First-principles data

We ran a calculation of effective masses (r2SCAN on HSE06's structure, without spin-orbit coupling) on Ge2ON2 in Cmc2_1, #36 and found that its conduction-band density of states effective mass is 0.32 m₀, its valence-band DOS effective mass is 4.07 m₀, its avg. m_h* is 2.66 m₀, its closest approach in energy of the next band to the lowest conduction band in the vicinity of the CBM is 2.01 eV, its electron effective mass in the lightest direction is 0.29 m₀ and its heaviest principal electron mass is 0.35 m₀.
When Sn3PbO8 in Immm, #71 is calculated with r2SCAN+rVV10, without spin-orbit coupling, at 300 K, the conduction-band density of states effective mass is 0.18 m₀ and the valence-band DOS effective mass is 1.56 m₀.
We ran a calculation of effective masses (r2SCAN on HSE06's structure, without spin-orbit coupling) on TaSbO5 in Cc and found that its conduction-band density of states effective mass is 0.71 m₀, its valence-band DOS effective mass is 6.59 m₀, its avg. m_h* is 6.03 m₀, its closest approach in energy of the next band to the lowest conduction band in the vicinity of the CBM is 0.55 eV, its electron effective mass in the lightest direction is 0.54 m₀ and its heaviest principal electron mass is 1.12 m₀.
When BiAsO3 in P21/c is calculated with a calculation of effective masses (r2SCAN on HSE06's structure, without spin-orbit coupling), the conduction-band density of states effective mass is 1.25 m₀, the valence-band DOS effective mass is 2.51 m₀, the avg. m_h* is 2.13 m₀, the closest approach in energy of the next band to the lowest conduction band in the vicinity of the CBM is 0.00 eV, the electron effective mass in the lightest direction is 0.64 m₀ and the heaviest principal electron mass is 1.13 m₀.
We ran r2SCAN meta-GGA on Zn2Cd4Ca2BaP6 in C2/m, #12 and found that its conduction-band density of states effective mass is 0.60 m₀, its valence-band DOS effective mass is 0.54 m₀, its closest approach in energy of the next band to the lowest conduction band in the vicinity of the CBM is 0.09 eV, its electron effective mass in the lightest direction is 0.16 m₀, its heaviest principal electron mass is 4.93 m₀ and its absolute CBM offset between spin channels is 0.00 eV.
When GeSiAs2 in R3m is calculated with r2SCAN+rVV10, without spin-orbit coupling, at 300 K, the conduction-band density of states effective mass is 0.70 m₀ and the valence-band DOS effective mass is 0.41 m₀.
We ran a calculation of effective masses (r2SCAN on HSE06's structure, without spin-orbit coupling) on Zn3Se2Cl2 in P-4m2, #115 and found that its conduction-band density of states effective mass is 0.29 m₀, its valence-band DOS effective mass is 4.72 m₀, its avg. m_h* is 0.88 m₀, its closest approach in energy of the next band to the lowest conduction band in the vicinity of the CBM is 1.43 eV, its electron effective mass in the lightest direction is 0.24 m₀ and its heaviest principal electron mass is 0.46 m₀.
We ran a calculation of effective masses (r2SCAN on HSE06's structure, without spin-orbit coupling) on SnZr3O8 in Pmmm, #47 and found that its conduction-band density of states effective mass is 0.45 m₀, its valence-band DOS effective mass is 1.86 m₀, its avg. m_h* is 1.89 m₀, its closest approach in energy of the next band to the lowest conduction band in the vicinity of the CBM is 1.07 eV, its electron effective mass in the lightest direction is 0.42 m₀ and its heaviest principal electron mass is 0.59 m₀.
We ran r2SCAN meta-GGA on MgSr2TeO6 in R-3m, #166 and found that its conduction-band density of states effective mass is 0.50 m₀, its valence-band DOS effective mass is 2.13 m₀, its closest approach in energy of the next band to the lowest conduction band in the vicinity of the CBM is 0.84 eV, its electron effective mass in the lightest direction is 0.50 m₀, its heaviest principal electron mass is 0.53 m₀ and its absolute CBM offset between spin channels is 0.00 eV.
We ran r2SCAN, without spin-orbit coupling, at 300 K on lead sulfide in P4/ncc, #130 and found that its conduction-band density of states effective mass is 1.36 m₀ and its valence-band DOS effective mass is 2.18 m₀.
When Ge2SeS in Pmc2_1, #26 is calculated with r2SCAN meta-GGA, the conduction-band density of states effective mass is 0.73 m₀, the valence-band DOS effective mass is 1.18 m₀, the closest approach in energy of the next band to the lowest conduction band in the vicinity of the CBM is 1.17 eV, the electron effective mass in the lightest direction is 0.09 m₀, the heaviest principal electron mass is 2.13 m₀ and the absolute CBM offset between spin channels is 0.00 eV.
When TiIn2CdO6 in R3, #146 is calculated with r2SCAN meta-GGA, the conduction-band density of states effective mass is 0.37 m₀, the valence-band DOS effective mass is 10.00 m₀, the closest approach in energy of the next band to the lowest conduction band in the vicinity of the CBM is 0.75 eV, the electron effective mass in the lightest direction is 0.32 m₀, the heaviest principal electron mass is 0.53 m₀ and the absolute CBM offset between spin channels is 0.00 eV.